| Compound | Case | Method | Remark | d_min(O_ads-Zr_surf) [Å] | Shortest H···O hydrogen-bond distance in O-H···O, adsorbate as donor [Å] | Largest-magnitude change in O-H bond length on adsorption (signed) [Å] | Largest-magnitude change in C-O bond length on adsorption (signed) [Å] |
|---|---|---|---|---|---|---|---|
| EtOH adsorbed on hydroxylated monoclinic ZrO2(-111), with 4.5 bridging OH per nm² | coverage 0.75 per nm², intact | r²SCAN+rVV10 | a bond of the surface opens | 2.23 | 1.47 | 0.090 | 0.010 |